Computed values

rhombohedral ZnScInO4 (space group R3m), -2% biaxial strain in the (0001) plane; WC; hole effective mass (harmonic mean over directions): 1.749 mₑ; strain energy per atom: 10.40 meV atom⁻¹; average of the two in-plane principal stresses (tension taken as positive): -6.942 GPa
tetragonal MgRbSb (space group P4/nmm); LDA; hole effective mass (harmonic mean over directions): 0.463 mₑ
NaLiPb2Cl6 (space group R3), on the lattice of NaLiSn2Cl6; PBEsol; hole effective mass (harmonic mean over directions): 2.110 mₑ; Voigt–Reuss–Hill shear modulus: 7.97 GPa; Young's modulus E in the Hill approximation: 21.25 GPa; elastic constant C11: 33.85 GPa; elastic constant C12: 20.67 GPa
hexagonal arsenic(V) chloride (space group P63/mmc); LDA; hole effective mass (harmonic mean over directions): 2.709 mₑ
monoclinic C2H5O3Re (space group P21/c), at 4.5 GPa; r2SCAN+D3(BJ) (remark: doubtful: two programs disagree under rVV10); hole effective mass (harmonic mean over directions): 2.642 mₑ
orthorhombic silyl chloride (space group Cmc21); rVV10 (remark: doubtful); hole effective mass (harmonic mean over directions): 1.501 mₑ
monoclinic NbScSr2O6 (space group C2/m); PBEsol (remark: doubtful); hole effective mass (harmonic mean over directions): 2.218 mₑ
triclinic C15H30InN3O3S3 (space group P-1); LDA (remark: doubtful); hole effective mass (harmonic mean over directions): 4.808 mₑ
tetragonal InBa2O3F (space group P4/nmm); r²SCAN; hole effective mass (harmonic mean over directions): 0.857 mₑ
Cs4CdBi2Cl12 (space group R-3m); rSCAN; hole effective mass (harmonic mean over directions): 1.267 mₑ
Sr2CaCl6 (space group C2/m); PBEsol+D3(BJ); hole effective mass (harmonic mean over directions): 2.424 mₑ
SrTlO6Br (space group P312); LDA (remark: doubtful); hole effective mass (harmonic mean over directions): 5.400 mₑ
BeHg3S4 (space group I-42m); PBEsol; hole effective mass (harmonic mean over directions): 0.163 mₑ; Voigt–Reuss–Hill shear modulus: 23.02 GPa; Young's modulus E in the Hill approximation: 62.06 GPa; elastic constant C11: 87.78 GPa; elastic constant C12: 58.89 GPa
Ag2CO3 (space group P21/m), +2% uniaxial strain along [001]; LAK (remark: doubtful); hole effective mass (harmonic mean over directions): 1.290 mₑ
triclinic C6H12N2PdS4 (space group P-1), at 3 GPa; r2SCAN+D3(BJ); hole effective mass (harmonic mean over directions): 2.110 mₑ
AlGaTe2 (space group Cm), +3% biaxial strain in the (001) plane, other dimensions held; LDA; hole effective mass (harmonic mean over directions): 0.245 mₑ
orthorhombic barium metatitanate, +5.4% shear strain between [001] and [010]; WC (remark: doubtful); hole effective mass (harmonic mean over directions): 1.188 mₑ
monoclinic C2H4N4 (space group P21/c), at 0.5 GPa; optB88-vdW; hole effective mass (harmonic mean over directions): 5.053 mₑ
monoclinic LiH3NI (space group P21); LDA (remark: doubtful); hole effective mass (harmonic mean over directions): 1.026 mₑ
In7GaSe4S4 (space group P3m1), -0.75% uniaxial strain along [0001]; r2SCAN+D3(BJ); hole effective mass (harmonic mean over directions): 0.311 mₑ; strain energy per atom: 0.178 meV atom⁻¹; uniaxial normal stress (compression negative): -0.235 GPa
rhombohedral ZrLa2PbO6 (space group R32); r2SCAN+rVV10; hole effective mass (harmonic mean over directions): 2.086 mₑ
chalcopyrite magnesium silicon diphosphide, +0.5% uniaxial strain along [100]; PBEsol; hole effective mass (harmonic mean over directions): 0.339 mₑ; median optical excitation energy: 4.375 eV; strain energy per atom: 0.108 meV atom⁻¹; uniaxial normal stress (compression negative): 0.349 GPa
trigonal HgCdBeSe3 (space group P3m1), -0.5% biaxial strain in the (0001) plane; PBEsol (remark: doubtful: the gap is so narrow that the bands may be inverted); hole effective mass (harmonic mean over directions): 0.096 mₑ
monoclinic Ga3Al2N3As2 (space group C2), +3% biaxial strain in the (001) plane; PBEsol (remark: doubtful); hole effective mass (harmonic mean over directions): 0.699 mₑ
hexagonal zinc telluride (space group P6422); SG4; hole effective mass (harmonic mean over directions): 0.117 mₑ; vs observed: ZnTe (phase not stated): hole mass = 0.6 m_e (300 K, zincblende and wurtzite not distinguished)
rhombohedral CuCAsS (space group R3m); PBEsol; hole effective mass (harmonic mean over directions): 0.548 mₑ
half-Heusler IrNbGe (space group F-43m); LDA (remark: doubtful); hole effective mass (harmonic mean over directions): 0.655 mₑ
orthorhombic CH4N2Te (space group Pnma); mBJ; hole effective mass (harmonic mean over directions): 2.768 mₑ
MgLi2SnS4 (space group I-42m); PBEsol (remark: doubtful); hole effective mass (harmonic mean over directions): 0.707 mₑ
MgHg2Zn3Se6 (space group Pmm2); r²SCAN; hole effective mass (harmonic mean over directions): 0.234 mₑ; median optical excitation energy: 5.080 eV
monoclinic C2H8MgN2O4S2 (space group P21/c), at 4 GPa; rVV10; hole effective mass (harmonic mean over directions): 2.942 mₑ
orthorhombic CdK2GeSe3S (space group Cmm2); PBEsol (remark: doubtful); hole effective mass (harmonic mean over directions): 0.752 mₑ